We ran DFT-r2SCAN on a neutral Hᵢ center in Ru-Sn compound RuSn [Pm3̄m] (32-atom cell) (remark: doubtful: the moment doesn't fit the electron count, so bands are partly filled on this k-mesh) and found that its net spin moment of the cell is 1.593 μB and its largest spin moment on one atom is 0.177 μB.
We ran DFT-r2SCAN on a neutral Mn-on-Al antisite (site 2 of 2) in MnRu5Al4 [P4/mmm] (40-atom cell) (remark: doubtful) and found that its net spin moment of the cell is 10.78 μB.
When a C_N center (site 2 of 4) in indium gallium aluminum nitride In₂GaAl₃N₆ [R3] (1 in 24) is calculated with DFT-r2SCAN, the net spin moment of the cell is 1 μB and the largest spin moment on one atom is 0.382 μB.
We ran r2SCAN+D3(BJ) on an Au_Zn center in As4 Cd1 Si2 Zn1 [I4̄] (1 in 8) (remark: doubtful: the moment doesn't fit the electron count, so bands are partly filled on this k-mesh) and found that its net spin moment of the cell is 0.750 μB and its largest spin moment on one atom is 0.112 μB.